Calculated properties

1. KMg2V4Si8O24 [C2/m, No. 12]: DFT-r2SCAN V/N 11.9 Å^3/atom
2. K2YPd5As2 [I4/mmm, No. 139]: DFT-r2SCAN V/N 21.3 Å^3/atom
3. Tl2Cd13Te16 [P-4m2]: r2SCAN+rVV10 V/N 35.0 Å^3/atom
4. NaZr4N6 [Cmcm, No. 63]: DFT-r2SCAN V/N 13.3 Å^3/atom
5. Pt4Ge2As3Se3 [P2_1, No. 4]: DFT-r2SCAN V/N 18.6 Å^3/atom
6. Li2MgO2 [P4_2/nmc, No. 137]: DFT-HSE06 V/N 9.7 Å^3/atom
7. Fe5Si2B [I4/mcm]: DFT-r2SCAN V/N 10.5 Å^3/atom
8. Ti4O4N [I4/m, No. 87]: DFT-r2SCAN V/N 10.1 Å^3/atom